LAK on r²SCAN geometries gives an O atom (bonded to 1 Ga and 2 Zn; to 1 In, 1 Ga and 1 Zn without the defect; 2.50 Å from the defect) at interstitial H (charge -1; as a hydroxyl; nearest metals Zn at 2.4 Å, In at 2.6 Å, In at 2.6 Å, In at 2.9 Å and Zn at 3.2 Å) in a-InGaZnO4 at a low density of 4.75 g/cm³ (remark: such values missed their lab check; a learned potential made the glass; it may ionize in a larger cell; metals trap two of the electrons, and in HSE06 such forms are almost never as stable as charge +1) a NQCC C_Q for ¹⁷O of 3.95 MHz.